Simulation summary

Q: What does r²SCAN ΔSCF on r²SCAN+rVV10 geometries give for a surface Ir atom (bonded to 9 Ir, and to C of the adsorbate; 1.1 Å below the adsorbate-free surface's top heavy atom) beside intact adsorbed RuCp2 on Ir(111)-(2×2) with 0.25 ML of O in fcc sites (adsorbed at a surface density of 0.98 × 10¹⁴ per cm²) (remark: its lab check passed, but had no case like this; partly dissociated, with a bond stretched by over 18%)?
A: The iridium 4f7/2 electron binding energy below the Fermi level after calibration against a single experimental peak is 60.48 eV, the Ir 4f7/2 chemical shift referenced to the substrate's own Ir 4f7/2 line is -0.33 eV, the initial-state contribution to the Ir 4f7/2 core-level shift relative to the substrate peak is -0.52 eV and the relaxation contribution to the Ir 4f7/2 chemical shift with respect to the substrate peak is 0.19 eV.